r2SCAN gives Br_{O} in α-Ga2O3 (R-3c) a Bader charge of the Br atom (defect charge +1) of -0.49 e.
r2SCAN gives Br_{O} in rutile SnO2 a Bader charge of the Br atom (defect charge +1) of -0.46 e.
r2SCAN predicts that Br_{O} in alpha-Al2O3 has a Bader charge of the Br atom (defect charge +3) of 0.02 e, a Bader charge of the Br atom (defect charge +2) of -0.62 e and a Bader charge of the Br atom (defect charge +1) of -0.90 e.
HSE06 gives bromine atom replacing tellurium in a free-standing 2H-MoTe2 monolayer (remark: such sites, shapes and spins missed their lab check) a Bader charge of the Br atom (charge -1) of -0.52 e.
r2SCAN+rVV10 gives Br_{N} in hexagonal BN a Bader charge of the Br atom (defect charge +2) of -0.58 e, a Bader charge of the Br atom (defect charge +1) of -0.56 e, a Bader charge of the Br atom (defect charge 0) of -0.53 e and a Bader charge of the Br atom (defect charge -2) of -0.60 e.
r2SCAN+rVV10 gives Br_{O} in α-SnO a Bader charge of the Br atom (defect charge +1) of -0.56 e.